DFT results

- subsurface interstitial F under the Al-terminated Al3Ti(110) surface, the most weakly bound atom of an adsorbed layer of 5.7 F atoms/nm² (4 per cell), with the others left on the surface, most stable site up to 2.15 Å deep: rev-vdW-DF2 frequency ν of the softest of the three localized F modes with the host held fixed 158 1/cm, middle of the three vibrational frequencies of F (host atoms fixed) 193 1/cm, vibrational wavenumber of F in the frozen host (highest of its three modes) 349 1/cm